Calculated properties

r2SCAN+rVV10 predicts that rock salt Al0.67Sc0.33N with P on 4.17% of the anion sites (stress-free, one quasi-random Al32Sc16P2N46 cell) has a CN_eff(Al) of 5.4, a mean bond length around Al of 2.061 angstrom, a CN_eff(Sc) of 5.8, a mean bond length around Sc of 2.183 angstrom, a CN_eff(N) of 5.6 and a mean bond length around N of 2.094 angstrom.

PBE0-D3(BJ)//ωB97X-D3(BJ) predicts that the gas-phase dissociative ionization e⁻ + YCp2(SH) → YCp(SH)⁺ + Cp + 2 e⁻ (remark: not checked against measurements) has a thermochemical threshold at 0 K of 9.97 eV.

r2SCAN on r2SCAN+rVV10 geometries gives a Cl atom (bonded to Al, and to Hf of the surface) of intact adsorbed AlCl3 on fluorinated m-HfO2(-111) slab with 18.3 F atoms per nm² of surface (adsorption density 0.76 nm⁻²) (remark: the surface is metastable, as it has a lower form; a bond of the surface opens) an initial-state Bader charge of Cl (no core hole) of -0.70 e, a Cl Bader charge (core-hole state, incl. hole charge) of 0.03 e and an adsorbate's uptake of Bader electrons in response to core ionisation (overstates the charge transfer) of 0.18.

r2SCAN+rVV10 predicts that an O dangling bond (backed by three Hf) with added H near the interface of amorphous HfO2 on monolayer MoS2 (d_int = 1.5 Å (in a-HfO2, from interface #2)) (remark: one site in one model; the defect moves or rebonds away from this site; a lower structure may be missing; not checked against measurements) has a binding energy of H relative to the free atom (positive = bound), Fermi energy at the valence band edge of monolayer MoS2 of 4.59 eV.

HSE06 gives As_Si–H complex near the interface of HfO2/SiO2 on Si0.75Ge0.25(001) strained to Si (3.1 Å into the Si0.75Ge0.25 from interface 1, its upper (001) face against SiO2) (remark: one site in one model) a net spin polarization N↑ − N↓ in charge state +1 of 1 μ_B and a maximum on-site spin moment from Hirshfeld partitioning, on As, charge state +1 of 0.40 μ_B.

HSE06 ΔSCF on r2SCAN geometries gives the Na_Zn–Li_i center in ZnO (charge 0, atom: O with 1 Li at 1.87 Å, 3 Zn at 1.97 to 1.99 Å and 1 Na at 2.25 Å, 1.9 Å from the defect) (remark: such values missed their lab check) a binding-energy shift of the O 1s photoemission peak from its position in the defect-free material of -0.25 eV.

r2SCAN molecular dynamics predicts that the recoil ejection of Zr from the surface of fluorinated m-ZrO2(001) (7.5 bridging F nm⁻²) (kick along the outward normal to the Zr atom, which has 4 Zr-O and 2 Zr-F bonds to the surface and lies 1.14 Å below the highest atom, 1.07 nm² cell at 0 K, one trajectory after a recoil of 13.94 eV, the departing fragment being the kicked atoms with any ligands that hung on them, less any that have broken away) has a total on-site magnetic moment of the departing fragment's atoms at 9.81 fs of 0.00 μ_B, a total on-site magnetic moment of the departing fragment's atoms at 21.28 fs of 0.00 μ_B, a total on-site magnetic moment of the departing fragment's atoms at 34.53 fs of 0.00 μ_B, a total on-site magnetic moment of the departing fragment's atoms at 47.63 fs of 0.00 μ_B, a total on-site magnetic moment of the departing fragment's atoms at 68.25 fs of 0.00 μ_B and a total on-site magnetic moment of the departing fragment's atoms at 98.56 fs of 0.00 μ_B.

LAK with a full core hole on r2SCAN geometries predicts that an O atom (neighbours Ga at 1.89 Å (which has 4 O), Zn at 2.02 Å (4 O), In at 2.27 Å (6 O), In at 2.35 Å (6 O)) in amorphous In-Ga-Zn-O (In:Ga:Zn = 2:1:1) (non-defective cell, melt-quench realization 6, spectrum broadened by 1 eV, photon energies calibrated using the experimental ZnO peak) (remark: not checked against measurements; a learned potential made the glass) has an O K-edge absorption cross section at the 1st of 2 peaks of 0.94 Mb and an O K-edge absorption cross section at the 2nd of 2 peaks of 0.88 Mb.

transition-state theory on PBEsol with r2SCAN+rVV10's prefactor gives a single Zn adatom at an A step (with a square microfacet) of Ag(111) (remark: the same calculation in r2SCAN+rVV10 missed its lab check on barriers) a Γ_hop per path for step descent at 25 °C of 5.8e+08 s⁻¹, a Γ_hop per path for step descent at 100 °C of 3e+09 s⁻¹, a Γ_hop per path for step descent at 250 °C of 2e+10 s⁻¹ and a Γ_hop per path for step descent at 400 °C of 5.5e+10 s⁻¹.

B2GP-PLYP-D3(BJ)//ωB97X-D3(BJ) predicts that gaseous WF6(thf) (name: hexafluoro(tetrahydrofuran)tungsten) (remark: not checked against measurements) has a vertical ionisation energy (VIE) of 11.12 eV, an adiabatic ionization energy (AIE) with the cation as a loose complex of fragments of 9.33 eV, a vertical EA of 1.53 eV, an adiabatic EA with the anion optimized to a complex of weakly interacting fragments of 3.06 eV and a vertical detachment energy of the anion (weakly bound fragments) of 3.75 eV.

PBEsol + defect scattering theory gives the C_i–Vac_Ti center in orthorhombic TiSi (Pnma, No. 62) (remark: not checked against measurements; only the initial slope, as a whole at.% may add far less; only metastable, as the same atoms are lower as a pair) a Tr(Δρ0)/(3c) (c → 0) of 83.4 μΩ cm per at.%.

r2SCAN-D4//ωB97X-D3(BJ) predicts that the bimolecular gas-phase exchange Al(CH3)2Cl + SiF4 → Al(CH3)ClF + SiF3CH3 (remark: not checked against measurements) has a 298 K reaction enthalpy of -56.4 kJ/mol.

PBE0-D3(BJ)/SMD//B3LYP-D4 gives the aqueous cleavage of the Hf-O bond of Hf(OH)3-OHf(OH)3 (a cluster model of HfO2) by HF2⁻ (3 further explicit waters, etchant at 1 mol/L, a path on which the metal first binds the new group) (remark: this method missed its lab check; includes the metal's uptake of water; the metal may hold too few waters; forms with a further bridge, which can be much lower, were left out) a ΔG of the product complex vs. separated reactants (25 °C) of -131.4 kJ/mol.

r²SCAN gives a Zn atom (bonded to 4 O; 3.98 Å from the defect) at an O vacancy holding one H (charge +1; as H on metal; the missing O was bonded to 4 Zn; nearest metals Zn at 1.9 Å, Zn at 2.0 Å, Zn at 2.1 Å, Zn at 2.7 Å and Zn at 3.4 Å) in amorphous ternary oxide containing indium and zinc in a mole ratio of 1 to 3 (remark: not checked against measurements; a learned potential made the glass; without the cell's charged background, about 0.2 eV higher per unit of positive charge; with the core hole its sign may differ) a Zn 1s XPS binding energy shift (initial-state approximation) referenced to the mean of all Zn sites in the defect-free film of -0.14 eV and a Zn 1s binding energy shift in the initial-state approximation, relative to the same atom without the defect of 0.09 eV.

transition-state theory on PBEsol with r2SCAN+rVV10's prefactor predicts that an isolated Ga adatom on F-passivated Si(111) with one F per top-layer Si atom (remark: the same calculation in r2SCAN+rVV10 missed its lab check on barriers; an idealized termination; only a scale, as the barrier is under 3 kT) has a rate constant k_hop(250 °C) per path, easiest direction of 8.3e+10 s⁻¹ and a rate constant k_hop(400 °C) per path, easiest direction of 1.5e+11 s⁻¹.

RPBE//rev-vdW-DF2 gives the reaction chd* → cyclo[CH2CHCHCHCHCH]* + H* on Ru(0001) precovered with 1.3 PhEt per nm² (1.59 nm² cell, PhEt: ethylbenzene, chd: 1,3-cyclohexadiene) (remark: the clean surface's cell may differ in width; the top lies below the separated reactants or products) a transition-state energy relative to that on the clean surface, both referenced to the gas phase of 0.51 eV.

r2SCAN on HSE06 geometries gives the B_Si–B_Si center in zinc blende SiC (3C polytype, charge -1, spin 1/2, about Cs symmetry, nucleus: B with 3 C at 1.65 to 1.66 Å, part of the defect, 2.48 Å from the atom with the most spin) a boron-11 quadrupole coupling constant (QCC) of 3.73 MHz and a spin density integrated over the atom's Voronoi cell of 0.047 electrons.

transition-state theory on r2SCAN+rVV10 predicts that one Br atom on free-standing graphene with a 21.8° tilt boundary of pentagons and heptagons (remark: not checked against measurements; bonds of the sheet break open; a lower site may be missing; the atom probably desorbs more easily than it passes; rough, by a factor of ten or more; no tunnelling) has a lg(k_cross/s⁻¹) for the barrier through the sheet (from the landing site, 25 °C) of -170.7, a log10 of the attempt frequency in s⁻¹ for penetrating the sheet from the landing site, 25 °C of 10.5, a lg(k_cross/s⁻¹) for the barrier through the sheet (from the landing site, 400 °C) of -69.7 and a log10 of the attempt frequency in s⁻¹ for penetrating the sheet from the landing site, 400 °C of 10.6.

DD-PBE0 gives an interstitial N2 molecule in a-InGaZnO of composition In:Ga:Zn = 1:3:2 (remark: a learned potential made the glass; not checked against measurements; a lower hop is often missed; one hop doesn't show how mobile it is) a site-to-site standard deviation of the lowest activation energy for a single N2 hop (sites beside voids, charge 0) of 0.91 eV.

PBEsol predicts that the polar Pca2₁ phase of ZrO2 with 6.25 cat.% Mg and 12.5 cat.% Nb (unstressed, one Zr26Nb4Mg2O64 special quasi-random structure, single-domain, long axis labelled 1, positive 3 along the polarization relative to the fluorite parent phase) (remark: not checked against measurements) has a piezoelectric coefficient d33 of -2.3 pm/V, a piezoelectric coefficient d31 of -4.8 pm/V, a piezoelectric coefficient d32 of -3.1 pm/V, a piezoelectric coefficient d15 of -4.0 pm/V, a piezoelectric coefficient d24 of 11.2 pm/V and a clamped-film piezoelectric coefficient d33,f along c of -4.64 pm/V.

PBEsol on r2SCAN geometries predicts that an extra Fe atom in organosilicate glass (SiCOH) with one methyl group to each Si (Fermi level at mid-gap) (remark: not checked against measurements; the glass is a bond-switching model; a higher charge may be more stable) has a thermodynamically stable charge state of 1 e.

r2SCAN-D4/SMD//B3LYP-D4 predicts that Ge–Si bond cleavage in Ge(SiH3)(OH)2-SiH3 (a cluster model of SiGe) by OH⁻ in aqueous solution (4 additional explicit water molecules, 1 M etchant, associative mechanism) (remark: this method missed its lab check; ωB97M-V's barriers for Ge and SiGe are far above those from measured etch rates) has a ΔG‡ at 25 °C (maximum rise in G from the reactants or any prior minimum) of 78.8 kJ/mol and a base-10 logarithm of the per-bond Eyring rate in s⁻¹ at 25 °C and an etchant concentration of 1 mol L⁻¹ of -1.0.

HISS predicts that V_O defect in amorphous In-Si oxide, In/Si = 5/1 (site-averaged) (remark: a learned potential made the glass; not checked against measurements) has a lowest single-step vacancy migration energy, charge state +2 of 0.77 eV.

PBEsol ΔSCF on r2SCAN+rVV10 geometries gives a Si atom (bonded to H and 3 C) of intact adsorbed SiHMe3 on bare β-Si3N4(0001) (coverage 0.67 per nm²) (remark: not checked against measurements; the surface is metastable, as it has a lower form; at best metastable, as a reacted form is lower) a core-level Si 2p3/2 binding-energy shift (relative to Si bonded to H and 3 C in gaseous SiHMe3) of 0.80 eV.